Simulation summary

* Pt6Cu5As (001) (space group Immm, no. 71), d_slab = 5.9 Å: HSE06 calculated band gap 0.00 eV
* Co2PdNi2 (space group R-3m, no. 166): LDA density of states within about 0.2 eV of the Fermi level 1.285 states/eV per atom, spin polarisation near the Fermi level -69.74 %, largest spin moment on one atom 1.648 μB
* CsCl-type VRu, substitutional molybdenum impurity at the ruthenium site, substitution level 1/16: HSEsol density of states within about 0.4 eV of the Fermi level 0.723 states/eV per atom
* Ti2Co3Al3 (space group P4mm, no. 99): r2SCAN+rVV10 density of states within about 0.4 eV of the Fermi level 0.571 states/eV per atom
* LiVSe2 (space group R3m, no. 160): PET-OMAD-S+D3(BJ) (machine-learned potential) volume 15.5 Å³ per atom
* Ti5GeSi2 (space group Ama2, no. 40), neutral titanium-on-germanium antisite, 32-site supercell: PBEsol density of states within about 0.4 eV of the Fermi level 0.803 states/eV per atom
* Ti5Ta3N4 (space group P4mm, no. 99): r2SCAN lattice constant a 3.061 Å, lattice constant c 16.12 Å
* CuAuO2 (10-10) (space group P63/mmc, no. 194), d_slab = 10.3 Å: optPBE-vdW work function 6.08 eV
* Nb6Mo5Mn (space group Immm, no. 71), neutral manganese-on-molybdenum antisite (site 1 of 3), 24-site supercell: r2SCAN+rVV10 density of states within about 0.4 eV of the Fermi level 0.650 states/eV per atom
* Mg3Y3Au2Ga (space group P-62m, no. 189): mBEEF density of states within about 0.4 eV of the Fermi level 0.612 states/eV per atom
* MgCdZn4S6 (space group R3, no. 146): vdW-DF-C09 calculated widest gap near the Fermi level 2.188 eV, calculated gap between filled and empty levels 2.188 eV
* rock-salt GaN (space group Fm-3m), Al substituting for Ga, 12.5% Al: evGW@r2SCAN calculated widest gap near the Fermi level 2.256 eV, calculated gap between filled and empty levels 2.256 eV [expt.: undoped GaN (hexagonal, P63mc): band gap 3.4 eV]
* Ga12Te3Se3S4 (space group P2/m, no. 10): r2SCAN (remark: doubtful: it includes the strain energy of another functional's geometry) energy of mixing from Ga6Se3S2 and Ga6Te3S2 in the R-3m structure 7.669 meV/atom
* ZnSb2 (space group P21/c), (001) surface, 4.3 Å film: HSE06 surface energy 0.42 J/m²
* TaRh7 (space group Fm-3m, no. 225), neutral oxygen in an interstitial position, supercell of 32 atoms, under rhodium-rich conditions: HSE06 (remark: doubtful: it includes the strain energy of another functional's geometry) defect formation energy 0.20 eV
* NaAlP2S6 (space group Fdd2, no. 43), neutral lithium in an interstitial position, 40-atom host supercell, chemical potentials taken from the elemental phases: LDA (remark: doubtful: it includes the strain energy of another functional's geometry) defect formation energy -0.74 eV